Crystal & Case & Functional & Remark & Result \\
\hline
hydrogenated amorphous carbon (a-C:H) with 36% H (modelled as C96H54) & one Xe atom, at one cell's bottleneck, in a ring of 17 C atoms, centred 1.47 Å from the nearest atom of the undisturbed glass, closest contact Xe to H 2.27 Å, at the transition state & r2SCAN+rVV10 & the glass is a bond-switching model & Xe Bader charge 0.08 e; max. atomic displ. (host atoms) 1.02 Å; E_strain (glass) 2.14 eV \\
dried amorphous SiO2, with strained, exposed Si and 1.4 free OH per nm² & Xe atom (in FXe; bonded to F, and to O of the surface) of reacted XeF2 (split into FXe (on O) and F (on Si)), coverage 0.69 per nm² & r2SCAN on r2SCAN+rVV10 geometries & one small patch, and a learned potential made the glass; the surface is metastable, as it has a lower form; other products may be lower; less sure, as electrons probably drifted into a level that the hole pulls down & final-state Bader charge of Xe, including the core-hole charge 1.53 e; extra electrons in the adsorbate's Bader volumes with the core hole relative to the ground state (overestimate of charge transfer) 0.43 \\
a-SiO₂ with OH:Si = 1:6 (Si₃₆O₇₅H₆ cell) & one Xe atom, at the saddle point, passing through a ring of 9 Si and 9 O at one cell's bottleneck, centered 0.57 Å from the nearest atom of the glass before gas insertion, closest approach Xe to H 2.67 Å & r2SCAN+rVV10 & the glass is a bond-switching model & Xe Bader charge 0.07 e; max. atomic displ. (host atoms) 2.21 Å; E_strain (glass) 1.97 eV; residual deformation energy of the host after guest removal 0.13 eV \\
Si₂₇C₁₈O₄₅H₅₄ supercell representing low-k OSG (SiCOH) with 2 terminal methyls per 3 Si & one Xe atom, at the TS, bottleneck of one cell, d(center–nearest atom) = 1.74 Å in the unperturbed host, guest–host d_min = 2.88 Å for Xe···H & r2SCAN+rVV10 & the glass is a bond-switching model; the top is approximate, as no saddle converged & Xe Bader charge 0.03 e; max. atomic displ. (host atoms) 1.63 Å; E_strain (glass) 0.30 eV \\
SiOCN (amorphous, 11 at% H, model formula Si₄₀O₄₀N₁₈C₁₀H₁₄) & one Xe atom, at one cell's bottleneck, in a ring of 8 Si, 1 C, 2 N and 5 O atoms, centred 2.14 Å from the nearest atom of the undisturbed glass, closest contact Xe to H 2.49 Å, at the transition state & r2SCAN+rVV10 & the glass is a bond-switching model & Xe Bader charge 0.05 e; max. atomic displ. (host atoms) 0.40 Å; E_strain (glass) 0.54 eV \\
organosilicate glass (SiCOH) with one methyl group to three Si (modelled as Si30C10O55H30) & one Xe atom, at one cell's bottleneck, centred 1.5 Å from the nearest atom of the undisturbed glass, closest contact Xe to H 2.81 Å, at the transition state & r2SCAN+rVV10 & the glass is a bond-switching model & Xe Bader charge 0.05 e; max. atomic displ. (host atoms) 2.55 Å; E_strain (glass) 0.93 eV \\
Si(111), with one H on each top Si atom & Xe atom (no bond to the surface) of reacted XeF2 (split into Xe (with no bond to the surface), F (on Si) and HF (with H from the slab, with no bond to the surface)), coverage 0.87 per nm² & r2SCAN on r2SCAN+rVV10 geometries & other products may be lower & ground-state partial charge on Xe from Bader analysis 0.01 e; final-state Bader charge of Xe, including the core-hole charge 0.98 e; extra electrons in the adsorbate's Bader volumes with the core hole relative to the ground state (overestimate of charge transfer) 0.05 \\
bare monoclinic HfO2(-111) & Xe atom (bonded to Hf of the surface) of reacted XeF2 (split into Xe (on Hf) and 2 × F (on Hf)), coverage 0.76 per nm² & r2SCAN on r2SCAN+rVV10 geometries & other products may be lower & ground-state partial charge on Xe from Bader analysis 0.06 e; final-state Bader charge of Xe, including the core-hole charge 0.95 e; extra electrons in the adsorbate's Bader volumes with the core hole relative to the ground state (overestimate of charge transfer) 0.12 \\